Task: estimate the MACE-MPA-0 (machine-learned potential) result for PtPd2NiSi4 [Pm] (-1% biaxial strain in the (001) plane).
Answer: energy difference ΔE with respect to the unstrained lattice 1.946 meV/atom and mean in-plane stress σ∥ (positive = tensile) -2.218 GPa

Task: estimate the MACE-MPA-0 (machine-learned potential) result for SnSi4C5 [I-4m2] (+1.5% biaxial strain in the (001) plane, other dimensions held).
Answer: energy difference ΔE with respect to the unstrained lattice 6.837 meV/atom and mean in-plane stress σ∥ (positive = tensile) 6.115 GPa

Q: What does MEAM (force field) give for Fe15Co [Pm-3m] (+1% uniaxial strain along [001])?
A: The energy difference ΔE with respect to the unstrained lattice is 0.448 meV/atom and the uniaxial normal stress (compression negative) is 1.214 GPa.

Task: estimate the PBE result for h-BaTiO3 (-3% biaxial strain in the (0001) plane, other dimensions held) (remark: doubtful).
Answer: energy difference ΔE with respect to the unstrained lattice 28.24 meV/atom